With VASP (PBE), we obtain for a 4H-BP drift region 9 µm thick with a doping level of 2 × 10¹⁵ cm⁻³ (remark: an upper limit) a base-10 logarithm of the tunnel current density at breakdown of -20 A/cm².
With Band-to-band tunnelling model with HSE06 gap and PBE momentum matrix elements, we obtain for a 5-micrometer layer of the 2H polytype of AlGaN2 with 2.3 × 10¹⁶ dopant atoms/cm³ a base-10 logarithm of the tunnel current density at breakdown of -13.6 A/cm².
Calculations on a 1.5-micrometre layer of Al3InP4 containing 2 × 10¹⁵ dopant atoms per cubic centimetre with band-to-band tunnelling in the simulated diode, from HSE06-matched PBE bands (remark: an upper limit) yield a base-10 logarithm of the tunnel current density at breakdown of -20 A/cm².
Calculations on a 0.8-micrometre layer of (GeSi)(Si) containing 2 × 10¹⁵ dopant atoms per cubic centimetre with VASP (PBE) (remark: an upper limit) yield a base-10 logarithm of the tunnel current density at breakdown of -20 A/cm².
With VASP (mBJ), we obtain for 1.12 µm of Al2Ga2As3Sb, doped to 1e15 cm⁻³ (remark: an upper limit) a base-10 logarithm of the tunnel current density at breakdown of -20 A/cm².
Calculations on a zb-BN layer (thickness d = 20 µm, doping N = 4 × 10¹⁵ cm⁻³) with Quantum ESPRESSO (PBE) (remark: an upper limit) yield a base-10 logarithm of the tunnel current density at breakdown of -20 A/cm².
With Band-to-band tunnelling model with HSE06 gap and PBE momentum matrix elements, we obtain for 20 µm of 3C-SiC, doped to 7e15 cm⁻³ (remark: an upper limit) a base-10 logarithm of the tunnel current density at breakdown of -20 A/cm².
Calculations on 0.7 µm of AlAs, doped to 1e15 cm⁻³ with VASP (PBE) (remark: an upper limit) yield a base-10 logarithm of the tunnel current density at breakdown of -20 A/cm².